Relaxed structures from a DFT study of one He atom in amorphous MgSiO3

They can include metastable forms, forms that only their symmetry keeps from distorting, and reference structures, such as a clean host or a free molecule. Many lattices were held, and may come from another functional. Learned potentials proposed many of the starting structures, and made any amorphous part.

A cell of the film with one added He (1 He, 22 Mg, 66 O and 22 Si atoms), relaxed in r2SCAN+rVV10:
111
Lattice="11.1061 0.2487 0.2754 0.2443 10.8023 -0.1162 0.2695 -0.1148 10.902" pbc="T T T"
O 7.786 10.378 0.146
O 10.27 9.744 0.205
Si 4.959 7.335 0.253
O 5.726 8.731 0.418
O 4.863 2.976 0.494
O 10.113 6.653 0.515
O 5.835 6.059 0.636
Si 3.825 1.737 0.716
Mg 8.686 8.442 0.661
O 4.611 0.371 0.801
O 9.235 1.536 0.858
O 9.323 4.132 1.043
O 1.394 6.72 0.99
Mg 3.781 9.61 1.215
Mg 7.589 2.805 1.296
O 3.741 7.554 1.327
Si 9.485 5.617 1.629
Mg 6.468 10.496 1.626
O 3.34 4.981 1.747
O 8.082 6.428 1.741
Si 2.7 6.391 1.918
Si 6.589 5.835 2.057
O 3.156 2.192 2.154
Mg 10.25 2.499 2.184
O 6.549 4.284 2.378
O 2.575 10.524 2.4
O 6.768 1.435 2.483
Mg 4.548 3.755 2.502
O 7.709 9.049 2.578
He 11.049 10.048 2.701
Si 2.15 1.219 3.104
O 0.62 1.799 3.132
O 10.187 5.551 3.068
O 5.175 9.485 3.059
O 6.059 6.865 3.232
Si 6.416 8.511 3.439
O 2.379 6.745 3.451
O 8.936 2.358 3.689
Si 7.452 1.741 3.895
O 10.061 7.93 4.239
Mg 3.51 9.973 4.235
O 4.486 4.301 4.433
Mg 0.991 7.71 4.382
Si 9.808 6.351 4.476
Mg 8.852 9.446 4.514
O 2.888 1.161 4.553
O 6.477 2.654 4.802
O 7.551 0.395 4.856
Mg 3.02 5.505 4.942
O 1.643 9.505 4.852
O 6.95 8.464 4.977
Mg 10.375 1.911 5.07
O 8.479 5.772 5.141
O 10.282 10.693 5.257
O 11.15 6.048 5.38
Si 5.447 3.646 5.531
O 1.86 3.928 5.49
Mg 6.683 6.502 5.527
O 4.283 8.975 5.742
Si 0.569 10.215 5.815
Si 0.41 4.444 5.925
O 2.052 7.087 6.002
Mg 2.391 2.129 6.138
O 10.305 3.658 6.09
O 0.622 1.003 6.37
O 6.383 4.649 6.395
O 4.475 6.477 6.369
Si 3.469 7.775 6.438
Si 7.516 0.664 6.525
O 4.487 2.784 6.599
Mg 8.386 4.126 6.603
O 5.844 0.591 6.747
Mg 6.147 9.164 6.702
O 8.301 2 6.915
O 8.052 10.008 7.047
Mg 0.602 7.23 7.435
O 6.96 7.189 7.446
O 11.432 9.549 7.428
O 0.604 5.009 7.495
O 9.708 7.512 7.541
Si 4.876 1.544 7.615
O 3.387 0.901 7.872
O 3.069 8.29 7.933
Mg 5.513 5.833 7.967
Mg 9.581 9.421 8.072
O 1.944 2.851 8.333
Si 8.381 6.93 8.268
Mg 10.597 1.474 8.365
O 8.501 5.306 8.448
O 5.384 9.446 8.56
Si 0.773 3.934 8.726
Si 2.316 1.381 9.047
O 5.577 1.887 9.006
Si 4.076 8.681 9.126
O 1.04 0.457 9.177
O 10.56 3.286 9.151
O 5.284 4.472 9.208
O 9.375 0.291 9.261
O 0.916 7.414 9.396
O 4.668 7.163 9.615
O 8.272 7.92 9.606
Mg 1.187 9.389 9.794
Mg 6.904 9.389 9.754
Si 5.87 3.23 9.942
Mg 8.989 4.091 9.891
O 1.127 4.811 10.029
O 3.172 9.334 10.281
O 7.419 3.174 10.368
O 2.962 1.682 10.474
Si 0.833 6.332 10.557
Si 9.302 0.09 10.875

A cell of the film with one added He (1 He, 22 Mg, 66 O and 22 Si atoms), relaxed in r2SCAN+rVV10:
111
Lattice="11.1061 0.2487 0.2754 0.2443 10.8023 -0.1162 0.2695 -0.1148 10.902" pbc="T T T"
O 7.792 10.376 0.162
Si 4.969 7.338 0.26
O 10.283 9.76 0.287
O 5.735 8.733 0.428
O 4.856 2.977 0.492
O 10.102 6.683 0.542
O 5.845 6.062 0.643
Si 3.822 1.736 0.714
Mg 8.688 8.446 0.69
O 4.609 0.371 0.803
O 9.231 1.552 0.859
O 9.319 4.147 1.038
O 1.405 6.707 0.969
Mg 3.783 9.609 1.224
Mg 7.589 2.807 1.308
O 3.746 7.553 1.33
Si 9.481 5.625 1.64
Mg 6.463 10.497 1.629
O 3.349 4.979 1.743
O 8.079 6.432 1.773
Si 2.703 6.386 1.91
Si 6.585 5.836 2.072
O 3.152 2.193 2.15
Mg 10.249 2.515 2.181
O 6.544 4.284 2.387
O 2.561 10.528 2.391
O 6.756 1.437 2.488
Mg 4.548 3.749 2.505
O 7.702 9.054 2.589
Si 2.141 1.222 3.096
O 0.616 1.813 3.125
O 10.191 5.542 3.074
O 5.167 9.488 3.061
O 6.048 6.869 3.241
O 2.372 6.736 3.442
Si 6.406 8.514 3.448
O 8.925 2.37 3.679
Si 7.445 1.745 3.897
O 10.064 7.934 4.22
Mg 3.509 9.982 4.234
O 4.484 4.302 4.436
Mg 0.995 7.708 4.378
O 2.879 1.165 4.546
Si 9.808 6.357 4.474
Mg 8.857 9.456 4.473
O 6.474 2.653 4.809
O 1.649 9.502 4.835
O 7.55 0.4 4.857
Mg 3.019 5.509 4.936
O 6.945 8.473 4.983
Mg 10.371 1.921 5.055
O 8.478 5.786 5.141
O 10.293 10.702 5.191
O 11.152 6.063 5.383
Si 5.446 3.651 5.535
O 1.857 3.936 5.495
Mg 6.68 6.512 5.533
O 4.282 9 5.75
Si 0.562 10.217 5.777
Si 0.403 4.45 5.92
O 2.07 7.087 6.001
Mg 2.381 2.129 6.133
O 10.298 3.667 6.065
O 0.611 1 6.356
O 6.387 4.651 6.395
O 4.509 6.501 6.352
Si 3.484 7.783 6.435
Si 7.515 0.667 6.525
O 4.484 2.792 6.603
Mg 8.388 4.128 6.605
O 5.843 0.597 6.748
Mg 6.15 9.171 6.709
O 8.309 1.996 6.918
O 8.055 10.016 7.054
Mg 0.607 7.245 7.429
O 11.408 9.547 7.379
O 0.575 5 7.494
O 6.97 7.194 7.456
O 9.714 7.502 7.547
Si 4.871 1.548 7.614
O 3.378 0.909 7.865
O 3.08 8.278 7.937
Mg 5.534 5.839 7.967
Mg 9.579 9.407 8.07
O 1.924 2.849 8.344
He 3.03 5.431 8.336
Si 8.388 6.928 8.279
Mg 10.595 1.441 8.361
O 8.5 5.303 8.46
O 5.388 9.451 8.569
Si 0.735 3.92 8.722
Si 2.308 1.377 9.047
O 5.567 1.884 9.008
O 10.533 3.257 9.134
Si 4.082 8.679 9.131
O 1.042 0.437 9.177
O 5.32 4.475 9.209
O 9.398 0.251 9.286
O 0.899 7.427 9.4
O 4.683 7.166 9.621
O 8.285 7.925 9.615
Mg 6.914 9.391 9.762
Si 5.876 3.223 9.945
Mg 8.98 4.077 9.896
Mg 1.19 9.393 9.866
O 1.057 4.805 10.029
O 3.178 9.326 10.29
O 7.421 3.148 10.377
O 2.958 1.675 10.473
Si 0.81 6.336 10.555
Si 9.555 10.89 10.788

A cell of the film with one added He (1 He, 22 Mg, 66 O and 22 Si atoms), relaxed in r2SCAN+rVV10:
111
Lattice="11.1061 0.2487 0.2754 0.2443 10.8023 -0.1162 0.2695 -0.1148 10.902" pbc="T T T"
O 7.797 10.383 0.172
Si 4.97 7.338 0.252
O 10.29 9.771 0.289
O 5.737 8.732 0.424
O 4.851 2.988 0.473
O 5.831 6.054 0.642
O 10.085 6.739 0.582
Si 3.829 1.738 0.705
Mg 8.692 8.46 0.693
O 4.617 0.373 0.795
O 9.246 1.56 0.863
O 9.318 4.166 1.025
O 1.414 6.658 0.956
Mg 3.787 9.61 1.22
Mg 7.607 2.807 1.321
O 3.739 7.55 1.313
Si 9.466 5.64 1.643
Mg 6.465 10.5 1.633
O 3.365 4.981 1.81
O 8.059 6.432 1.779
Si 2.706 6.386 1.919
O 3.164 2.189 2.146
Si 6.568 5.831 2.073
Mg 10.262 2.529 2.179
O 6.543 4.278 2.386
O 2.562 10.526 2.387
O 6.753 1.442 2.49
Mg 4.561 3.728 2.523
O 7.699 9.053 2.589
Si 2.149 1.22 3.092
O 0.626 1.816 3.121
O 10.179 5.537 3.073
O 5.164 9.487 3.057
O 6.035 6.867 3.243
O 2.369 6.769 3.44
Si 6.403 8.511 3.445
O 8.926 2.374 3.67
Si 7.447 1.748 3.897
O 10.062 7.936 4.216
Mg 3.509 9.974 4.234
O 4.49 4.301 4.444
Mg 0.987 7.717 4.381
O 2.889 1.161 4.541
Si 9.809 6.359 4.472
Mg 8.856 9.457 4.471
O 6.477 2.653 4.812
O 1.65 9.507 4.837
O 7.553 0.4 4.853
Mg 3.021 5.511 4.919
Mg 10.375 1.925 5.047
O 6.943 8.471 4.98
O 8.484 5.789 5.147
O 10.295 10.707 5.186
O 11.16 6.064 5.368
Si 5.455 3.654 5.541
O 1.862 3.932 5.477
Mg 6.689 6.511 5.529
O 4.282 8.985 5.748
Si 0.561 10.223 5.775
Si 0.411 4.452 5.904
O 2.061 7.09 5.999
Mg 2.387 2.129 6.124
O 10.302 3.673 6.053
O 0.614 1.007 6.349
O 6.399 4.659 6.389
O 4.49 6.486 6.369
Si 3.476 7.775 6.439
Si 7.513 0.666 6.522
O 4.494 2.793 6.609
Mg 8.395 4.132 6.612
O 5.838 0.591 6.739
Mg 6.151 9.168 6.708
O 8.307 1.996 6.916
O 8.056 10.016 7.049
Mg 0.609 7.249 7.433
O 11.402 9.558 7.381
O 0.589 5.005 7.477
O 6.974 7.198 7.45
O 9.718 7.503 7.541
Si 4.87 1.54 7.612
O 3.367 0.922 7.859
O 3.072 8.28 7.939
Mg 5.54 5.844 7.961
Mg 9.574 9.405 8.077
Mg 10.585 1.426 8.347
Si 8.392 6.934 8.277
O 1.919 2.87 8.366
O 8.509 5.312 8.469
O 5.387 9.454 8.566
Si 0.701 3.921 8.704
Si 2.3 1.389 9.047
O 5.567 1.853 9.012
O 10.506 3.245 9.08
Si 4.082 8.68 9.127
O 1.037 0.446 9.174
O 5.419 4.451 9.168
O 9.389 0.251 9.288
O 0.892 7.433 9.407
O 4.693 7.165 9.608
O 8.291 7.945 9.603
Mg 6.914 9.408 9.763
Si 5.908 3.192 9.935
Mg 8.979 4.067 9.893
Mg 1.192 9.401 9.866
O 0.921 4.806 10.027
He 3.296 5.009 10.131
O 3.181 9.326 10.288
O 7.446 3.094 10.381
O 2.955 1.671 10.473
Si 0.778 6.345 10.562
Si 9.315 0.096 10.907

A cell of the film with one added He (1 He, 22 Mg, 66 O and 22 Si atoms), relaxed in r2SCAN+rVV10:
111
Lattice="11.1061 0.2487 0.2754 0.2443 10.8023 -0.1162 0.2695 -0.1148 10.902" pbc="T T T"
O 7.781 10.408 0.171
Si 4.961 7.359 0.266
O 10.272 9.789 0.302
O 5.729 8.753 0.435
O 4.853 2.997 0.512
O 10.103 6.691 0.532
Si 3.816 1.758 0.732
O 5.835 6.082 0.65
Mg 8.678 8.474 0.699
O 4.602 0.392 0.818
O 9.225 1.581 0.874
O 9.3 4.171 1.043
O 1.396 6.736 0.987
He 0.997 3.528 1.185
Mg 3.778 9.629 1.236
Mg 7.582 2.839 1.314
O 3.74 7.574 1.339
Si 9.472 5.649 1.637
Mg 6.457 10.525 1.645
O 3.335 5.001 1.761
O 8.074 6.466 1.766
Si 2.696 6.412 1.924
Si 6.582 5.864 2.076
O 3.141 2.207 2.168
Mg 10.25 2.532 2.203
O 6.543 4.313 2.397
O 2.558 10.538 2.411
O 6.755 1.466 2.5
Mg 4.544 3.775 2.518
O 7.699 9.082 2.599
Si 2.136 1.23 3.121
O 10.181 5.568 3.072
O 5.165 9.511 3.074
O 0.608 1.806 3.162
O 6.047 6.894 3.248
O 2.373 6.769 3.456
Si 6.405 8.538 3.459
O 8.926 2.392 3.698
Si 7.445 1.771 3.91
O 10.059 7.958 4.224
Mg 3.508 9.993 4.252
O 4.484 4.327 4.447
Mg 0.988 7.736 4.387
Si 9.803 6.381 4.474
Mg 8.854 9.479 4.488
O 2.885 1.178 4.565
O 6.476 2.681 4.824
O 7.548 0.424 4.871
Mg 3.016 5.532 4.947
O 1.644 9.528 4.858
O 6.944 8.494 4.995
Mg 10.365 1.939 5.079
O 8.474 5.808 5.146
O 10.285 10.72 5.223
O 11.149 6.082 5.375
Si 5.444 3.675 5.548
O 1.853 3.953 5.487
Mg 6.68 6.532 5.547
O 4.283 9.001 5.761
Si 0.559 10.242 5.803
Si 0.404 4.476 5.919
O 2.053 7.113 6.01
Mg 2.379 2.154 6.143
O 10.296 3.693 6.083
O 0.607 1.027 6.375
O 6.383 4.676 6.412
O 4.477 6.501 6.382
Si 7.514 0.69 6.54
Si 3.47 7.796 6.452
O 4.481 2.813 6.613
Mg 8.385 4.156 6.615
Mg 6.146 9.192 6.722
O 5.841 0.62 6.761
O 8.31 2.02 6.932
O 8.049 10.04 7.073
Mg 0.604 7.276 7.445
O 11.409 9.576 7.409
O 0.595 5.037 7.487
O 6.958 7.217 7.467
Si 4.869 1.571 7.627
O 9.707 7.53 7.554
O 3.378 0.928 7.88
O 3.066 8.305 7.95
Mg 5.513 5.858 7.986
Mg 9.576 9.436 8.089
O 1.934 2.878 8.343
Si 8.381 6.956 8.286
Mg 10.591 1.483 8.38
O 8.494 5.331 8.467
O 5.378 9.473 8.58
Si 0.758 3.963 8.719
O 5.566 1.91 9.021
Si 2.309 1.408 9.057
Si 4.071 8.704 9.142
O 1.038 0.478 9.196
O 10.551 3.307 9.151
O 5.273 4.494 9.225
O 9.396 0.287 9.3
O 0.89 7.474 9.415
O 4.669 7.188 9.629
O 8.28 7.956 9.621
Mg 6.905 9.419 9.772
Mg 8.98 4.107 9.903
Mg 1.18 9.432 9.875
Si 5.858 3.252 9.959
O 1.106 4.862 10.007
O 3.17 9.354 10.302
O 7.408 3.194 10.382
O 2.959 1.708 10.483
Si 0.817 6.373 10.56
Si 9.301 0.117 10.918

A cell of the film with one added He (1 He, 22 Mg, 66 O and 22 Si atoms), relaxed in r2SCAN+rVV10:
111
Lattice="11.1061 0.2487 0.2754 0.2443 10.8023 -0.1162 0.2695 -0.1148 10.902" pbc="T T T"
O 10.27 9.726 0.222
O 7.785 10.356 0.153
Si 4.96 7.308 0.256
O 5.729 8.702 0.423
O 4.862 2.952 0.495
O 10.113 6.635 0.523
O 5.835 6.031 0.637
Si 3.829 1.71 0.718
Mg 8.684 8.421 0.67
O 4.618 0.346 0.802
O 9.234 1.518 0.857
O 9.325 4.112 1.044
O 1.398 6.696 0.986
Mg 3.79 9.584 1.22
Mg 7.589 2.784 1.299
O 3.743 7.528 1.333
Si 9.485 5.595 1.634
Mg 6.471 10.474 1.634
O 3.338 4.956 1.749
O 8.081 6.405 1.745
Si 2.699 6.365 1.92
Si 6.589 5.81 2.059
O 3.162 2.168 2.156
Mg 10.253 2.478 2.182
O 6.549 4.259 2.381
O 2.588 10.503 2.402
O 6.768 1.415 2.487
Mg 4.549 3.73 2.504
O 7.712 9.024 2.583
He 11.367 9.532 2.625
Si 2.155 1.196 3.105
O 0.625 1.774 3.127
O 10.185 5.527 3.073
O 5.179 9.461 3.062
O 6.058 6.84 3.234
Si 6.418 8.484 3.442
O 2.374 6.718 3.452
O 8.938 2.339 3.688
Si 7.455 1.721 3.898
Mg 3.516 9.951 4.238
O 10.054 7.901 4.255
O 4.487 4.276 4.437
Mg 0.989 7.684 4.387
Si 9.805 6.323 4.485
Mg 8.853 9.423 4.514
O 2.89 1.138 4.555
O 6.483 2.632 4.807
O 7.554 0.374 4.856
Mg 3.018 5.479 4.943
O 1.654 9.477 4.853
O 6.95 8.437 4.98
Mg 10.381 1.889 5.063
O 8.477 5.739 5.148
O 10.297 10.671 5.219
O 11.152 6.019 5.384
Si 5.447 3.621 5.535
O 1.861 3.9 5.494
Mg 6.681 6.475 5.532
O 4.287 8.95 5.745
Si 0.569 10.19 5.801
Si 0.411 4.416 5.929
O 2.054 7.061 6.005
Mg 2.39 2.101 6.142
O 10.306 3.63 6.092
O 0.62 0.975 6.367
O 6.381 4.623 6.402
O 4.477 6.453 6.371
Si 3.471 7.75 6.44
Si 7.519 0.638 6.525
O 4.488 2.754 6.6
Mg 8.386 4.099 6.606
Mg 6.152 9.136 6.707
O 5.848 0.563 6.752
O 8.305 1.971 6.92
O 8.062 9.98 7.037
Mg 0.602 7.21 7.434
O 11.418 9.522 7.409
O 0.606 4.98 7.498
O 6.96 7.163 7.45
O 9.71 7.479 7.545
Si 4.877 1.516 7.618
O 3.387 0.873 7.875
O 3.069 8.264 7.936
Mg 5.513 5.808 7.971
Mg 9.578 9.386 8.08
O 1.945 2.822 8.341
Si 8.381 6.902 8.272
Mg 10.595 1.441 8.362
O 8.498 5.279 8.457
O 5.385 9.419 8.565
Si 0.771 3.904 8.73
O 5.577 1.86 9.009
Si 2.316 1.351 9.051
Si 4.076 8.654 9.129
O 1.04 0.425 9.178
O 10.56 3.253 9.152
O 5.282 4.445 9.21
O 9.374 0.259 9.265
O 0.912 7.394 9.399
O 4.668 7.137 9.618
O 8.275 7.904 9.605
Mg 1.189 9.364 9.818
Mg 6.903 9.369 9.763
Si 5.87 3.204 9.944
Mg 8.991 4.061 9.895
O 1.119 4.785 10.032
O 3.174 9.306 10.287
O 7.418 3.148 10.371
O 2.962 1.648 10.479
Si 0.83 6.309 10.558
Si 9.546 10.87 10.764

A cell of the film with one added He (1 He, 22 Mg, 66 O and 22 Si atoms), relaxed in r2SCAN+rVV10:
111
Lattice="10.9945 -0.0301 -0.0708 -0.03 10.5955 -0.1813 -0.0711 -0.1812 11.2351" pbc="T T T"
O 2.815 8.192 -0.072
Mg 2.589 1.459 0.085
Si 1.145 4.56 0.21
O 4.034 -0.001 0.264
O 4.247 3.888 0.401
Mg 6.755 1.37 0.518
Si 9.444 3.479 0.637
O 8.271 4.577 0.895
Si 3.448 9.338 0.922
O 10.334 9.529 0.969
O 10.883 4.062 1.097
O 9.062 1.997 1.235
O 8.306 7.201 1.237
O 2.078 5.462 1.263
O 6.929 10.3 1.373
Mg 4.163 5.816 1.532
O 6.067 5.731 1.587
O 4.723 8.685 1.735
Si 7.661 5.891 1.794
O 3.122 2.067 1.905
Si 4.374 3.087 1.861
Mg 8.577 8.979 1.924
O 5.847 2.4 2.025
O 2.363 9.887 2.01
Si 5.917 9.608 2.41
Mg 0.486 10.174 2.53
Si 9.501 1.515 2.836
Si 1.72 6.008 2.814
O 0.509 7.095 2.774
O 0.123 1.557 2.919
O 4.156 4.285 2.892
Mg 3.386 0.633 3.213
O 3.126 6.771 3.231
O 9.06 0.026 3.268
O 7.828 5.445 3.393
O 6.827 8.779 3.433
Mg 5.882 4.818 3.497
O 5.256 0.17 3.581
Mg 6.758 1.685 3.735
O 8.639 2.592 3.652
O 1.387 4.78 3.75
Mg 1.209 2.875 3.82
O 9.159 7.932 3.837
Si 10.722 7.633 4.032
O 0.396 9.213 4.31
O 5.429 6.389 4.509
Mg 7.28 7.147 4.497
O 2.499 1.628 4.592
Si 3.94 6.962 4.748
O 6.302 3.358 4.816
Mg 8.404 4.101 4.847
Mg 8.423 9.652 4.803
O 4.025 8.495 5.237
Mg 5.502 9.874 5.266
O 0.011 6.685 5.354
O 7.361 0.703 5.508
O 0.413 3.362 5.661
Mg 1.284 5.19 5.729
O 3.102 6.078 5.839
Si 0.185 9.774 5.925
O 10.87 0.767 5.962
Si 3.185 1.675 6.037
O 7.014 8.596 5.956
O 3.967 3.127 6.213
O 8.068 5.939 6.162
O 4.127 0.445 6.294
Si 5.572 3.32 6.259
O 9.773 9.057 6.255
O 8.608 3 6.532
Si 0.428 2.156 6.72
Mg 9.722 7.137 6.702
Si 7.707 1.666 6.787
O 1.449 9.418 6.751
O 5.702 4.806 6.903
Mg 3.332 9.35 6.957
O 2.02 1.852 7.193
O 6.231 2.242 7.255
Si 7.018 5.661 7.388
Mg 3.757 5.328 7.528
Si 6.575 8.512 7.511
O 5.32 9.458 7.756
O 1.827 4.691 7.85
O 10.511 5.815 7.92
O 6.211 6.968 7.9
O 8.329 0.849 8.042
O 10.857 2.532 8.111
Mg 9.495 4.003 8.072
O 7.867 8.869 8.457
O 7.806 4.939 8.578
Si 0.954 5.762 8.722
Mg 2.414 3.03 8.807
O 2.018 7.009 8.764
O 2.999 9.441 8.954
O 4.17 4.228 9.094
Si 8.003 10.372 9.06
Mg 4.716 -0.126 9.602
Si 2.072 8.375 9.677
Mg 10.548 1.662 9.787
O 3.823 1.789 9.759
O 0.485 8.697 9.936
O 9.47 -0.139 10.059
O 6.734 0.161 10.081
Si 4.685 3.138 10.157
O 9.295 3.144 10.248
Mg 7.488 4.192 10.268
O 0.624 5.395 10.274
O 6.234 2.806 10.419
He 5.877 7.695 10.553
O 1.614 3.074 10.672
Si 10.724 9.804 10.748
O 0.717 0.556 10.974

A cell of the film with one added He (1 He, 22 Mg, 66 O and 22 Si atoms), relaxed in r2SCAN+rVV10:
111
Lattice="10.9945 -0.0301 -0.0708 -0.03 10.5955 -0.1813 -0.0711 -0.1812 11.2351" pbc="T T T"
O 2.821 8.19 -0.076
Mg 2.589 1.461 0.085
Si 1.144 4.561 0.205
O 4.032 0.001 0.264
O 4.242 3.885 0.401
Mg 6.756 1.375 0.522
Si 9.444 3.483 0.637
O 8.276 4.587 0.892
Si 3.45 9.336 0.92
O 10.333 9.529 0.969
O 10.885 4.063 1.095
O 9.059 2.002 1.238
O 2.076 5.465 1.259
O 8.284 7.212 1.256
O 6.932 10.308 1.38
Mg 4.158 5.814 1.53
O 6.06 5.721 1.585
O 4.73 8.685 1.727
Si 7.653 5.891 1.797
O 3.117 2.066 1.906
Si 4.369 3.086 1.862
Mg 8.575 8.987 1.93
O 5.843 2.403 2.028
O 2.364 9.882 2.009
Si 5.917 9.611 2.411
Mg 0.486 10.175 2.529
Si 9.501 1.517 2.838
Si 1.716 6.01 2.811
O 0.504 7.097 2.769
O 0.123 1.559 2.919
O 4.148 4.284 2.894
Mg 3.383 0.632 3.213
O 3.122 6.774 3.229
O 9.063 0.028 3.272
O 7.821 5.442 3.395
O 6.824 8.787 3.442
Mg 5.875 4.815 3.498
O 5.251 0.171 3.58
Mg 6.755 1.685 3.736
O 8.636 2.592 3.654
O 1.383 4.782 3.746
Mg 1.212 2.876 3.818
O 9.156 7.934 3.84
Si 10.72 7.635 4.029
O 0.396 9.213 4.309
O 5.425 6.39 4.505
Mg 7.277 7.148 4.496
O 2.501 1.628 4.593
Si 3.936 6.964 4.746
O 6.299 3.357 4.817
Mg 8.399 4.102 4.846
Mg 8.421 9.652 4.808
O 4.023 8.496 5.236
O 0.011 6.685 5.348
Mg 5.503 9.872 5.265
O 7.357 0.702 5.512
O 0.417 3.36 5.66
Mg 1.282 5.19 5.727
O 3.101 6.078 5.837
Si 0.186 9.773 5.925
O 10.871 0.765 5.961
Si 3.187 1.675 6.038
O 7.012 8.591 5.96
O 3.967 3.128 6.217
O 8.066 5.941 6.163
O 4.131 0.446 6.294
Si 5.572 3.323 6.261
O 9.774 9.055 6.257
O 8.609 2.999 6.528
Si 0.43 2.155 6.719
Mg 9.723 7.133 6.695
O 1.451 9.416 6.749
Si 7.706 1.668 6.788
O 5.701 4.811 6.901
Mg 3.333 9.351 6.957
O 2.021 1.849 7.194
O 6.232 2.246 7.258
Si 7.018 5.662 7.391
Mg 3.757 5.325 7.526
Si 6.575 8.513 7.516
O 1.834 4.689 7.85
O 5.319 9.457 7.758
O 10.519 5.806 7.904
O 6.218 6.969 7.916
O 8.329 0.856 8.045
O 10.858 2.531 8.109
Mg 9.497 4 8.067
O 7.867 8.878 8.457
O 7.807 4.93 8.575
Si 0.957 5.76 8.717
Mg 2.419 3.029 8.806
O 2.015 7.01 8.761
O 3 9.443 8.952
O 4.174 4.227 9.095
Si 8.003 10.378 9.063
Mg 4.717 -0.125 9.604
Si 2.075 8.376 9.675
Mg 10.549 1.665 9.787
O 3.825 1.789 9.758
O 0.491 8.704 9.938
He 9.227 7.048 10.042
O 9.471 -0.136 10.059
O 6.734 0.165 10.084
Si 4.686 3.138 10.159
O 9.295 3.145 10.249
Mg 7.488 4.191 10.267
O 0.621 5.395 10.269
O 6.234 2.807 10.425
O 1.614 3.076 10.669
Si 10.725 9.808 10.749
O 0.716 0.561 10.978

A cell of the film with one added He (1 He, 22 Mg, 66 O and 22 Si atoms), relaxed in r2SCAN+rVV10:
111
Lattice="10.9945 -0.0301 -0.0708 -0.03 10.5955 -0.1813 -0.0711 -0.1812 11.2351" pbc="T T T"
O 2.817 8.184 -0.075
Mg 2.599 1.447 0.084
Si 1.159 4.538 0.202
O 4.033 -0.009 0.265
He 10.479 7.018 0.3
O 4.23 3.877 0.402
Mg 6.768 1.385 0.525
Si 9.444 3.494 0.635
O 8.293 4.617 0.885
Si 3.448 9.329 0.923
O 10.323 9.539 0.968
O 10.891 4.061 1.088
O 9.05 2.017 1.24
O 2.074 5.458 1.256
O 8.204 7.249 1.255
O 6.93 10.318 1.39
Mg 4.149 5.799 1.523
O 6.046 5.688 1.576
O 4.729 8.686 1.735
Si 7.631 5.901 1.793
O 3.119 2.054 1.908
Si 4.367 3.079 1.865
Mg 8.566 9.007 1.929
O 5.847 2.409 2.028
O 2.358 9.875 2.009
Si 5.911 9.62 2.416
Mg 0.479 10.18 2.527
Si 9.5 1.528 2.84
Si 1.714 6.007 2.809
O 0.505 7.095 2.773
O 0.122 1.567 2.914
O 4.139 4.276 2.897
Mg 3.374 0.623 3.217
O 3.121 6.771 3.222
O 9.065 0.037 3.274
O 7.813 5.451 3.389
Mg 5.869 4.811 3.495
O 6.811 8.811 3.468
O 5.242 0.183 3.579
Mg 6.753 1.687 3.736
O 8.636 2.601 3.657
O 1.38 4.779 3.743
Mg 1.215 2.873 3.822
O 9.153 7.939 3.829
Si 10.717 7.636 4.03
O 0.395 9.213 4.307
O 5.425 6.391 4.497
Mg 7.274 7.154 4.495
O 2.499 1.622 4.598
Si 3.936 6.965 4.739
O 6.3 3.36 4.818
Mg 8.395 4.111 4.849
Mg 8.423 9.656 4.809
O 4.026 8.497 5.231
O 0.003 6.681 5.347
Mg 5.512 9.867 5.256
O 7.357 0.705 5.508
O 0.421 3.356 5.661
Mg 1.283 5.188 5.721
O 3.102 6.078 5.829
Si 0.19 9.771 5.924
O 10.872 0.763 5.964
Si 3.191 1.669 6.04
O 7.021 8.592 5.972
O 3.969 3.126 6.217
O 8.065 5.939 6.16
O 4.139 0.442 6.295
Si 5.573 3.321 6.262
O 9.778 9.052 6.255
O 8.61 3.001 6.53
Si 0.434 2.152 6.721
Mg 9.723 7.133 6.7
O 1.457 9.413 6.745
Si 7.707 1.668 6.785
O 5.703 4.81 6.903
Mg 3.34 9.349 6.958
O 2.025 1.843 7.196
O 6.234 2.246 7.259
Si 7.021 5.662 7.39
Mg 3.76 5.319 7.515
Si 6.58 8.512 7.527
O 1.839 4.686 7.823
O 5.322 9.453 7.77
O 10.518 5.809 7.913
O 6.221 6.967 7.919
O 8.329 0.847 8.037
O 10.865 2.53 8.113
Mg 9.499 3.995 8.074
O 7.871 8.874 8.472
O 7.813 4.936 8.575
Si 0.968 5.752 8.7
Mg 2.42 3.026 8.803
O 2.018 7.008 8.756
O 2.998 9.441 8.955
O 4.165 4.225 9.096
Si 8.009 10.382 9.065
Mg 4.721 -0.129 9.609
Si 2.073 8.372 9.675
Mg 10.573 1.675 9.802
O 3.834 1.783 9.757
O 0.486 8.696 9.938
O 9.479 -0.125 10.056
O 6.742 0.174 10.088
Si 4.685 3.137 10.159
O 9.295 3.148 10.247
O 0.663 5.347 10.241
Mg 7.487 4.207 10.269
O 6.235 2.82 10.429
O 1.615 3.041 10.673
Si 10.725 9.807 10.747
O 0.726 0.549 10.983
